Computed values

| Formula | System | Functional | Remark | C_Q (e²qQ/h) of ¹⁷O [MHz] | Quadrupolar asymmetry |
|---|---|---|---|---|---|
| glassy InGaZnO₄ | O atom (bonded to 3 In and 1 Zn; 3.92 Å from the defect) at interstitial H (charge -1; as H on metal; nearest metals In at 1.9 Å, In at 2.0 Å, Zn at 3.3 Å, Zn at 3.3 Å and Ga at 3.3 Å) | r²SCAN | such values missed their lab check; a learned potential made the glass; usually not the lowest form at this charge | 3.47 | 0.84 |